Computed values

formula	symmetry	functional	result
As4 Hf1 Ni4 Ti1 Zr1	Pm, No. 6	r²SCAN	elastic modulus c$_{44}$ 85.5 GPa; elastic modulus c$_{55}$ 66.1 GPa; elastic modulus c$_{66}$ 77.9 GPa; elastic modulus c$_{15}$ 7.1 GPa; elastic modulus c$_{25}$ 0.7 GPa; elastic modulus c$_{35}$ 8.6 GPa
intermetallic Y$_{2}$RhIr	Fm$\bar{3}$m, No. 225	r²SCAN	elastic modulus c$_{11}$ 168 GPa; elastic modulus c$_{12}$ 110 GPa; elastic modulus c$_{44}$ 47.4 GPa
BaPt4Al6	P-6m2	r²SCAN	elastic modulus c$_{11}$ 206 GPa; elastic modulus c$_{12}$ 92.8 GPa; elastic modulus c$_{13}$ 101 GPa; elastic modulus c$_{33}$ 204 GPa; elastic modulus c$_{44}$ 61.0 GPa
ZrTiSb2	P21	r²SCAN	elastic modulus c$_{11}$ 207 GPa; elastic modulus c$_{12}$ 59.2 GPa; elastic modulus c$_{13}$ 59.2 GPa; elastic modulus c$_{22}$ 209 GPa; elastic modulus c$_{23}$ 58.8 GPa; elastic modulus c$_{33}$ 208 GPa